With r2SCAN+rVV10, we obtain for Bi$_{2}$InTe$_{4}$ (#166) a calculated E$_{g}$ (monolayer) of 0.00 eV.
Calculations on H in an interstitial position (H$_{i}$) in PbAs$_{2}$O$_{6}$ (#162) with DD-RSH-CAM yield a transition level ε(+/−) measured from the VBM of 3.82 eV and a transition level ε(+/−) measured down from the CBM of 1.14 eV.
Calculations on a substitutional Be impurity at the In site (Be$_{In}$) in indium gallium zinc oxide (#160) with DD-RSH-CAM yield a transition level ε(3+/2+) measured from the VBM of 1.61 eV, a transition level ε(3+/2+) measured down from the CBM of 2.86 eV, a transition level ε(2+/+) measured from the VBM of 1.97 eV, a transition level ε(2+/+) measured down from the CBM of 2.50 eV, a transition level ε(+/0) measured from the VBM of 2.15 eV and a transition level ε(+/0) measured down from the CBM of 2.32 eV.
With r²SCAN, we obtain for a (1 0 1) slab of Al$_{4}$C$_{2}$SeS (#82) (outermost layer a half layer of Se, subsurface Al, from the bulk band edges) an ionization energy of 6.13 eV.